First-principles data

When hexagonal Al1 Cu3 Nb2 (space group P63/mmc, hexagonal) is calculated with vdW-DF2, the electronic density of states near the Fermi level (within about 0.4 eV) is 1.143 states/eV per atom and the maximum spin magnetic moment on a single atom is 0.000 μB.

We ran HSE06 on orthorhombic Ag3 La1 Mg3 Y2 (space group Amm2, orthorhombic) and found that its electronic density of states near the Fermi level (within about 0.2 eV) is 0.602 states/eV per atom.

When BaF2 (space group P63/mmc) (at 8 GPa) is calculated with r2SCAN, the CBM effective mass is 0.56 m_e.

We ran r2SCAN on orthorhombic Ag2 Ge1 Hg1 O4 (space group Fmm2, orthorhombic) and found that its a-axis lattice constant is 6.662 Å, its b-axis lattice constant is 6.844 Å, its unit-cell parameter c is 10.68 Å, its mass density is 7.545 g/cc and its mean nearest-neighbour (NN) spacing is 1.948 Å.